Relaxed structures from a DFT study of Co on Ga's site at the threading screw (c-type) dislocation in GaN (P63mc)

They can include metastable forms and reference structures, such as a clean host or a free molecule. Learned potentials proposed many of the starting structures, and made any amorphous part.

The defect in the dipole's cell (CoGa335N336, net moment 2 μB), relaxed in r2SCAN:
672
Lattice="17.5781 -19.2567 2.5678 20.6375 19.2567 -2.5087 0 0 10.3674" pbc="T T T"
N 15.379 13.297 -1.376
N 16.966 10.534 -1.332
N 23.312 10.563 -1.308
N 24.892 13.33 -1.295
N 20.138 10.552 -1.242
N 18.541 13.314 -1.181
N 21.717 13.325 -1.16
N 23.286 16.095 -0.991
Ga 13.752 8.695 -0.91
Ga 26.522 8.728 -0.9
N 20.108 16.086 -0.942
Ga 15.347 11.449 -0.789
Ga 15.348 5.947 -0.656
Ga 24.93 5.981 -0.693
Ga 16.944 8.701 -0.68
Ga 23.332 8.725 -0.674
Ga 24.924 11.477 -0.738
Ga 20.138 8.716 -0.599
Ga 18.535 11.459 -0.613
Ga 21.73 11.47 -0.598
Ga 16.931 14.208 -0.559
Ga 18.547 5.961 -0.51
Ga 21.741 5.974 -0.519
Ga 20.123 14.214 -0.456
Ga 23.318 14.223 -0.511
Ga 23.344 3.234 -0.356
N 4.245 3.239 -0.251
Ga 16.961 3.211 -0.328
Ga 20.155 3.221 -0.282
Ga 18.51 16.957 -0.233
Ga 21.698 16.966 -0.223
Ga 12.2 0.461 0.019
Ga 15.391 0.466 -0.009
Ga 18.58 0.469 0.003
Ga 21.762 0.48 0.01
Ga 24.931 0.497 -0.022
N 32.802 3.212 -0.006
N 7.494 3.228 0.059
N 9.263 0.387 0.234
Ga 2.627 2.288 0.231
Ga 23.398 -2.266 0.387
Ga 5.825 2.286 0.353
Ga 34.447 2.263 0.382
N 28.269 -3.189 0.517
Ga 13.828 -2.282 0.479
N 9.053 5.948 0.505
N 31.23 5.972 0.459
Ga 26.586 -2.248 0.634
Ga 31.239 2.256 0.644
N 29.584 3.226 0.618
N 10.621 8.701 0.703
N 29.656 8.734 0.723
Ga 24.984 -5.02 0.794
N 8.947 -3.143 0.772
N 10.74 3.212 0.809
Ga 32.866 5.02 0.838
N 7.428 -5.923 0.913
Ga 12.244 -5.021 0.903
Ga 10.634 -2.243 0.934
Ga 9.05 2.384 0.872
Ga 7.393 5.03 0.874
N 28.064 5.97 0.907
N 12.224 5.943 0.975
N 13.794 8.695 1.046
Ga 10.65 -7.768 1.133
Ga 26.568 -7.787 1.091
N 26.485 8.734 1.056
Ga 28.152 -5.012 1.212
N 31.391 -3.182 1.175
Ga 8.986 7.776 1.154
N 15.391 11.44 1.165
N 24.897 11.498 1.217
N 5.81 -3.162 1.312
N 26.503 3.173 1.313
Ga 29.709 5.028 1.293
N 15.375 5.919 1.301
N 24.908 5.954 1.263
N 16.966 8.687 1.275
N 23.315 8.721 1.28
N 18.552 11.465 1.341
Ga 9.062 -4.983 1.357
N 13.804 3.136 1.438
Ga 10.584 5.022 1.393
N 18.557 5.932 1.445
N 21.736 5.946 1.436
N 20.14 8.707 1.355
N 21.724 11.481 1.356
N 16.971 14.226 1.396
N 23.304 14.254 1.444
Ga 7.476 -7.769 1.489
Ga 29.74 -7.797 1.461
N 34.512 -3.17 1.535
Ga 12.164 7.784 1.542
Ga 28.114 7.804 1.529
N 20.133 14.238 1.498
Ga 29.75 -2.258 1.584
N 28.308 0.265 1.631
N 16.978 3.164 1.63
N 23.343 3.178 1.601
Ga 31.33 -5.046 1.708
N 7.16 -0.369 1.661
N 20.162 3.177 1.674
Ga 13.756 10.533 1.658
Ga 26.522 10.567 1.707
N 18.538 16.995 1.722
N 21.706 17.003 1.732
Ga 5.873 -5.03 1.78
N 4.159 -0.389 1.805
Ga 28.135 2.245 1.757
Ga 26.537 5.05 1.792
Ga 15.349 7.78 1.843
Ga 24.933 7.808 1.835
Ga 7.394 -2.252 1.885
N 1.014 -0.408 1.855
N 32.868 -0.382 1.879
N 36.056 -0.41 1.925
N 15.419 0.394 1.947
N 24.999 0.4 1.943
Ga 13.754 5.026 1.87
Ga 16.951 10.525 1.899
Ga 23.333 10.559 1.921
Ga 15.367 13.253 1.858
Ga 24.926 13.319 1.932
N 29.591 -0.335 2.041
N 12.254 0.289 1.975
N 18.598 0.417 1.959
N 21.789 0.421 1.968
Ga 18.547 7.789 1.997
Ga 21.741 7.803 1.995
Ga 20.14 10.546 1.988
Ga 18.539 13.288 2.048
Ga 12.233 2.218 2.054
Ga 16.954 5.04 2.097
Ga 23.345 5.055 2.07
Ga 21.73 13.303 2.069
N 18.604 -16.024 2.25
Ga 4.244 -2.279 2.186
Ga 32.898 -2.299 2.177
N 2.615 2.352 2.188
Ga 20.151 5.049 2.158
Ga 23.317 16.058 2.236
N 15.388 -16.032 2.303
N 17.021 -2.337 2.277
N 20.215 -2.327 2.262
N 23.42 -2.326 2.346
Ga 8.804 0.343 2.308
Ga 15.386 2.287 2.316
Ga 24.952 2.304 2.258
N 34.437 2.34 2.342
N 5.803 2.38 2.302
Ga 20.121 16.043 2.285
N 13.839 -2.361 2.431
Ga 18.571 2.299 2.394
Ga 21.762 2.306 2.388
N 16.998 -13.291 2.499
N 20.21 -13.286 2.51
N 18.616 -5.071 2.484
N 21.815 -5.064 2.537
N 13.787 -13.292 2.646
N 18.608 -10.549 2.604
N 17.012 -7.813 2.627
N 20.214 -7.807 2.617
N 15.421 -5.079 2.581
N 26.654 -2.358 2.612
Ga 2.595 0.462 2.589
Ga 5.714 0.474 2.583
N 31.226 2.411 2.628
N 23.424 -13.291 2.693
N 15.402 -10.553 2.679
N 21.815 -10.547 2.685
N 25.012 -5.055 2.75
Ga 17.012 -0.453 2.698
Ga 20.194 -0.445 2.7
Ga 23.388 -0.434 2.727
Ga 26.601 -0.441 2.741
Ga 34.472 0.44 2.693
Ga 31.361 0.533 2.695
Ga 37.647 0.453 2.668
Ga 17.007 -16.974 2.801
N 13.813 -7.814 2.789
N 23.415 -7.803 2.76
Ga 13.85 -0.459 2.751
N 8.964 2.27 2.828
N 7.422 5.06 2.828
N 32.844 5.076 2.794
N 25.017 -10.553 2.921
N 12.2 -10.535 2.9
N 12.233 -5.089 2.856
N 10.679 -2.421 2.894
N 26.603 -7.803 3.047
Ga 18.621 -3.201 2.977
Ga 21.808 -3.19 3.016
Ga 4.199 3.212 2.975
Ga 15.413 -14.228 3.12
Ga 18.604 -14.222 3.058
Ga 21.791 -14.221 3.147
N 10.609 -7.769 3.091
Ga 15.447 -3.209 3.064
Ga 10.718 -0.534 3.105
N 9.032 7.766 3.113
Ga 17.014 -11.472 3.233
Ga 20.201 -11.467 3.239
Ga 17.029 -5.961 3.201
Ga 20.211 -5.952 3.183
N 28.201 -5.072 3.17
Ga 25.004 -3.171 3.198
Ga 32.868 3.197 3.216
Ga 15.43 -8.72 3.337
Ga 18.614 -8.713 3.255
Ga 21.798 -8.708 3.325
Ga 23.392 -5.944 3.317
N 9.009 -4.99 3.318
Ga 7.377 3.178 3.271
N 29.633 5.033 3.253
Ga 13.826 -11.47 3.38
Ga 23.384 -11.47 3.405
N 7.432 -7.752 3.447
N 29.786 -7.803 3.417
Ga 13.854 -5.973 3.379
Ga 12.303 -3.239 3.361
N 10.628 4.971 3.355
Ga 24.974 -8.715 3.545
N 29.924 -2.514 3.518
N 12.205 7.752 3.501
N 28.068 7.797 3.486
Ga 12.239 -8.703 3.562
Ga 26.554 -5.958 3.621
N 13.788 10.53 3.614
Ga 10.65 -11.464 3.668
Ga 10.655 -5.932 3.72
N 31.415 -5.091 3.66
N 5.841 -4.979 3.738
Ga 28.18 -3.246 3.741
N 27.963 2.218 3.73
N 26.467 5.036 3.747
Ga 8.98 5.924 3.729
Ga 31.286 5.945 3.685
N 26.486 10.566 3.663
N 7.426 -2.171 3.845
Ga 29.623 3.2 3.836
N 13.798 4.986 3.828
N 15.377 7.765 3.799
N 24.897 7.801 3.79
N 15.367 13.31 3.812
Ga 9.062 -8.693 3.891
Ga 28.149 -8.718 3.88
N 21.726 7.795 3.949
Ga 10.573 8.698 3.93
Ga 29.701 8.721 3.95
N 16.962 10.539 3.853
N 20.135 10.554 3.942
N 23.311 10.563 3.876
N 24.892 13.331 3.888
Ga 9.078 -3.164 3.976
N 12.244 2.177 3.999
Ga 10.567 3.137 4.001
N 23.309 5.036 4.024
N 18.553 7.781 3.951
N 18.537 13.318 4.003
N 21.715 13.326 4.024
Ga 29.747 -5.975 4.054
Ga 7.476 -5.929 4.14
N 32.97 -2.272 4.128
N 4.249 -2.232 4.142
Ga 29.73 -0.722 4.12
N 16.97 5.012 4.051
N 20.143 5.027 4.111
Ga 28.108 5.971 4.138
N 24.875 2.273 4.21
Ga 12.156 5.93 4.202
N 20.104 16.087 4.242
N 23.285 16.095 4.193
N 15.387 2.247 4.27
N 18.564 2.265 4.348
N 21.733 2.274 4.342
Ga 13.75 8.698 4.274
Ga 26.521 8.728 4.284
Ga 31.379 -3.314 4.442
Ga 15.341 11.457 4.396
Ga 24.924 11.477 4.446
Ga 5.892 -3.175 4.537
N 2.638 0.501 4.542
N 5.845 0.535 4.516
Ga 26.513 3.239 4.523
Ga 15.347 5.949 4.527
Ga 24.927 5.982 4.491
Ga 16.941 8.704 4.504
Ga 23.331 8.726 4.51
N 34.483 0.479 4.648
N 37.663 0.491 4.623
Ga 20.136 8.718 4.585
Ga 18.533 11.462 4.571
Ga 21.729 11.471 4.586
Ga 16.925 14.213 4.625
N 13.78 -0.507 4.707
N 16.983 -0.49 4.653
N 20.165 -0.482 4.654
N 23.322 -0.48 4.681
N 26.403 -0.485 4.701
N 31.299 0.409 4.658
Ga 13.747 3.199 4.661
Ga 18.545 5.963 4.673
Ga 21.737 5.976 4.665
Ga 20.121 14.215 4.729
Ga 23.317 14.223 4.673
N 17 -16.917 4.758
Ga 34.515 -3.229 4.76
Ga 23.333 3.24 4.827
N 18.604 -3.226 4.932
Ga 7.504 -0.402 4.9
Ga 28.011 0.503 4.896
N 4.246 3.24 4.933
Ga 16.958 3.212 4.856
Ga 20.15 3.224 4.902
N 18.602 -14.175 5.012
N 15.396 -3.231 5.021
N 21.81 -3.223 4.973
Ga 4.253 -0.449 5.038
Ga 18.504 16.959 4.953
Ga 21.695 16.966 4.961
N 15.401 -14.182 5.075
N 21.8 -14.167 5.101
N 20.216 -5.964 5.138
Ga 1.049 -0.46 5.083
Ga 32.883 -0.503 5.098
N 10.465 -0.405 5.086
N 17.005 -11.443 5.187
N 20.209 -11.438 5.193
N 18.611 -8.703 5.208
N 17.008 -5.966 5.156
N 25.02 -3.217 5.158
Ga 36.077 -0.474 5.153
Ga 12.2 0.461 5.203
Ga 15.389 0.467 5.175
Ga 18.574 0.47 5.187
Ga 21.746 0.482 5.195
Ga 24.889 0.513 5.171
N 7.494 3.229 5.243
N 32.808 3.211 5.176
N 13.803 -11.443 5.335
N 15.405 -8.705 5.291
N 21.817 -8.704 5.28
N 13.798 -5.961 5.336
N 23.423 -5.963 5.274
N 12.169 -3.204 5.324
N 23.412 -11.449 5.359
N 9.263 0.387 5.417
Ga 2.629 2.288 5.415
Ga 15.411 -16.06 5.529
Ga 18.597 -16.05 5.478
N 12.199 -8.7 5.519
N 25.018 -8.718 5.502
Ga 17.011 -2.283 5.506
Ga 20.199 -2.278 5.489
Ga 5.826 2.286 5.537
N 10.607 -11.462 5.626
N 26.62 -5.957 5.58
Ga 23.385 -2.263 5.57
Ga 34.454 2.261 5.564
N 31.23 5.967 5.642
Ga 17.009 -13.303 5.728
Ga 20.193 -13.296 5.738
N 10.591 -5.932 5.68
Ga 18.614 -5.034 5.714
N 28.242 -3.163 5.701
Ga 13.827 -2.283 5.663
N 9.053 5.949 5.689
Ga 18.607 -10.545 5.834
N 9.019 -8.697 5.848
N 28.198 -8.728 5.838
Ga 20.206 -7.787 5.847
Ga 15.428 -5.037 5.811
Ga 21.8 -5.028 5.766
Ga 26.555 -2.227 5.816
Ga 31.251 2.24 5.814
N 29.579 3.208 5.787
Ga 13.828 -13.302 5.872
Ga 23.376 -13.303 5.919
Ga 15.422 -10.547 5.908
Ga 21.793 -10.543 5.914
Ga 17.019 -7.791 5.858
N 10.621 8.705 5.886
N 29.656 8.733 5.906
Ga 13.833 -7.79 6.02
Ga 23.391 -7.785 5.989
N 29.786 -5.951 6.01
Ga 24.98 -5.015 5.978
N 8.947 -3.144 5.956
N 10.74 3.213 5.992
Ga 32.868 5.017 6.022
Ga 24.979 -10.554 6.149
Ga 12.237 -10.544 6.127
N 7.428 -5.923 6.097
Ga 12.244 -5.022 6.087
Ga 10.634 -2.243 6.118
Ga 9.051 2.384 6.056
Ga 7.394 5.031 6.058
N 28.065 5.966 6.092
N 12.223 5.944 6.159
N 13.793 8.7 6.23
N 26.485 8.733 6.24
Ga 10.649 -7.769 6.317
Ga 26.567 -7.783 6.275
Ga 8.986 7.778 6.338
N 15.384 11.454 6.349
Ga 28.145 -4.995 6.389
N 31.343 -3.147 6.383
N 24.904 5.958 6.446
N 24.897 11.498 6.401
Ga 9.061 -4.983 6.541
N 5.809 -3.162 6.496
N 26.491 3.181 6.48
Ga 29.713 5.02 6.47
N 15.375 5.921 6.484
N 16.963 8.692 6.459
N 20.138 8.709 6.539
N 23.314 8.723 6.464
N 18.549 11.47 6.524
N 21.722 11.483 6.54
Ga 29.736 -7.789 6.643
N 13.804 3.137 6.622
Ga 10.584 5.023 6.577
N 18.555 5.934 6.629
N 21.733 5.948 6.62
N 16.964 14.235 6.579
N 23.303 14.255 6.628
Ga 7.476 -7.769 6.673
N 34.502 -3.164 6.718
Ga 12.164 7.786 6.726
Ga 28.115 7.803 6.713
N 20.129 14.24 6.682
Ga 29.703 -2.174 6.774
N 7.16 -0.37 6.845
N 16.977 3.165 6.813
N 23.339 3.182 6.785
Ga 13.754 10.538 6.841
Ga 31.312 -5.03 6.892
N 28.213 0.385 6.864
N 20.16 3.178 6.858
Ga 26.521 10.567 6.89
N 18.53 16.998 6.906
N 21.702 17.003 6.915
Ga 5.873 -5.03 6.963
N 1.013 -0.408 7.039
N 4.158 -0.389 6.989
Ga 28.13 2.322 6.985
Ga 26.53 5.054 6.972
Ga 15.348 7.783 7.027
Ga 24.931 7.81 7.02
Ga 15.355 13.271 7.039
Ga 7.393 -2.252 7.069
N 32.854 -0.369 7.071
N 36.052 -0.409 7.112
N 15.418 0.394 7.131
N 18.596 0.417 7.143
N 24.993 0.411 7.139
Ga 13.754 5.027 7.053
Ga 16.946 10.532 7.082
Ga 23.332 10.561 7.105
Ga 24.925 13.32 7.116
N 12.253 0.29 7.159
N 21.785 0.423 7.153
Ga 12.233 2.219 7.238
Ga 18.545 7.792 7.181
Ga 21.74 7.805 7.179
Ga 20.137 10.549 7.172
Ga 18.533 13.292 7.232
N 29.472 -0.252 7.288
Ga 16.954 5.041 7.281
Ga 20.15 5.05 7.342
Ga 23.343 5.058 7.255
Ga 21.727 13.304 7.253
N 18.606 -16.023 7.433
Ga 4.243 -2.279 7.37
N 20.213 -2.326 7.445
Ga 32.887 -2.287 7.359
Ga 24.95 2.314 7.446
N 2.616 2.351 7.371
Ga 23.314 16.059 7.42
N 15.393 -16.031 7.486
N 17.02 -2.337 7.461
N 23.416 -2.322 7.529
Ga 8.804 0.343 7.492
Ga 15.386 2.287 7.5
N 34.442 2.343 7.524
N 5.803 2.38 7.486
Ga 20.115 16.046 7.469
N 13.839 -2.361 7.615
Ga 18.571 2.299 7.578
Ga 21.76 2.308 7.572
N 16.999 -13.29 7.683
N 20.211 -13.285 7.693
N 18.616 -5.071 7.668
N 21.815 -5.062 7.721
N 13.788 -13.292 7.829
N 18.608 -10.549 7.788
N 17.012 -7.813 7.811
N 20.214 -7.807 7.801
N 15.42 -5.079 7.765
N 26.645 -2.319 7.792
Ga 2.594 0.462 7.773
Ga 5.713 0.474 7.767
N 31.238 2.42 7.804
N 23.425 -13.29 7.876
N 15.402 -10.553 7.862
N 21.816 -10.546 7.869
N 23.416 -7.799 7.944
N 25.014 -5.044 7.934
Ga 13.849 -0.459 7.935
Ga 17.012 -0.453 7.882
Ga 20.193 -0.445 7.885
Ga 23.388 -0.43 7.911
Ga 34.464 0.445 7.879
Ga 31.333 0.543 7.881
Ga 37.644 0.453 7.853
Ga 17.011 -16.974 7.984
N 13.813 -7.815 7.973
N 12.232 -5.09 8.039
Ga 26.617 -0.395 7.954
N 8.964 2.269 8.012
N 7.422 5.059 8.011
N 32.849 5.08 7.978
N 25.018 -10.55 8.105
N 12.199 -10.536 8.084
N 10.679 -2.421 8.078
Ga 18.605 -14.221 8.241
N 26.604 -7.795 8.231
Ga 15.447 -3.209 8.248
Ga 18.62 -3.2 8.161
Ga 21.809 -3.188 8.2
Ga 4.2 3.212 8.159
Ga 15.414 -14.228 8.304
Ga 21.792 -14.22 8.331
N 10.609 -7.769 8.274
N 28.203 -5.05 8.349
Ga 10.718 -0.534 8.288
N 9.033 7.765 8.296
Ga 17.015 -11.472 8.417
Ga 20.202 -11.466 8.423
Ga 18.615 -8.712 8.439
Ga 17.03 -5.96 8.385
Ga 20.212 -5.951 8.367
Ga 25.007 -3.157 8.382
Ga 32.874 3.201 8.398
N 29.644 5.045 8.43
Ga 15.43 -8.72 8.521
Ga 21.799 -8.706 8.509
Ga 23.395 -5.94 8.5
N 9.008 -4.99 8.502
Ga 12.303 -3.239 8.544
Ga 7.377 3.178 8.455
N 10.629 4.97 8.538
Ga 13.826 -11.471 8.563
Ga 23.385 -11.468 8.588
N 7.432 -7.752 8.631
N 29.785 -7.793 8.6
Ga 13.854 -5.973 8.563
Ga 12.239 -8.704 8.746
Ga 24.976 -8.711 8.728
N 12.206 7.751 8.684
N 28.07 7.799 8.669
Ga 26.558 -5.948 8.803
N 31.396 -5.055 8.841
N 29.881 -2.378 8.753
N 13.792 10.525 8.797
N 26.487 10.566 8.846
Ga 10.65 -11.466 8.852
Ga 10.654 -5.932 8.904
N 5.841 -4.979 8.922
Ga 28.175 -3.225 8.919
N 28 2.265 8.913
N 26.469 5.037 8.929
Ga 8.98 5.923 8.913
Ga 31.292 5.953 8.868
N 7.425 -2.171 9.028
Ga 29.645 3.22 9.032
N 13.799 4.985 9.011
N 15.379 7.762 8.983
N 24.898 7.8 8.974
Ga 9.062 -8.694 9.075
Ga 28.15 -8.713 9.063
N 18.555 7.779 9.134
N 21.728 7.793 9.132
Ga 10.573 8.696 9.113
Ga 29.703 8.722 9.133
Ga 29.743 -5.965 9.24
Ga 9.078 -3.164 9.16
N 12.245 2.177 9.183
Ga 10.568 3.137 9.185
N 16.972 5.011 9.235
N 23.313 5.033 9.209
Ga 7.476 -5.929 9.324
N 32.962 -2.252 9.306
N 4.248 -2.232 9.326
N 20.146 5.025 9.295
Ga 28.111 5.972 9.318
Ga 29.593 -0.57 9.352
N 24.895 2.272 9.4
Ga 12.156 5.929 9.386
N 15.389 2.247 9.454
N 18.568 2.264 9.532
N 21.741 2.272 9.526
Ga 31.356 -3.27 9.609
Ga 5.891 -3.174 9.72
N 2.634 0.501 9.726
N 5.843 0.534 9.7
Ga 26.536 3.242 9.718
N 16.987 -0.49 9.837
N 20.175 -0.481 9.839
N 34.451 0.482 9.833
N 37.652 0.49 9.807
Ga 13.748 3.198 9.845
N 17.002 -16.917 9.942
Ga 34.504 -3.22 9.944
N 13.781 -0.507 9.891
N 23.346 -0.48 9.866
N 26.477 -0.518 9.916
N 31.221 0.427 9.857
N 18.608 -3.225 10.116
Ga 7.504 -0.403 10.084
N 18.603 -14.175 10.196
N 15.398 -3.23 10.205
N 21.817 -3.221 10.158
Ga 4.25 -0.448 10.222
Co 27.895 0.686 10.162
N 15.404 -14.181 10.259
N 21.801 -14.167 10.284
N 17.009 -5.966 10.339
N 20.217 -5.963 10.321
N 25.033 -3.223 10.344
Ga 1.043 -0.46 10.267
Ga 32.839 -0.497 10.279
Ga 36.059 -0.471 10.334
N 10.466 -0.405 10.27
N 17.006 -11.442 10.371
N 20.209 -11.438 10.376
N 18.612 -8.703 10.392
N 13.805 -11.441 10.518
N 23.412 -11.45 10.543
N 15.406 -8.704 10.475
N 21.818 -8.704 10.463
N 13.799 -5.96 10.519
N 23.425 -5.964 10.457
N 12.169 -3.204 10.508
Ga 15.413 -16.059 10.712
Ga 18.598 -16.051 10.661
N 12.2 -8.698 10.702
N 25.018 -8.719 10.685
Ga 17.014 -2.283 10.689
Ga 20.204 -2.278 10.673
N 10.61 -11.456 10.808
N 26.625 -5.961 10.762
Ga 17.01 -13.302 10.911
Ga 20.193 -13.296 10.922
N 10.591 -5.932 10.864
Ga 18.615 -5.034 10.897
Ga 21.803 -5.028 10.949
Ga 18.608 -10.544 11.018
N 9.02 -8.695 11.031
N 28.2 -8.731 11.021
Ga 17.02 -7.79 11.041
Ga 20.207 -7.787 11.031
Ga 15.429 -5.037 10.995
Ga 13.831 -13.3 11.055
Ga 23.377 -13.303 11.102
Ga 15.424 -10.546 11.092
Ga 21.794 -10.543 11.098
Ga 13.834 -7.789 11.203
Ga 23.392 -7.787 11.173
N 29.795 -5.961 11.197
Ga 24.979 -10.555 11.332
Ga 12.239 -10.541 11.311
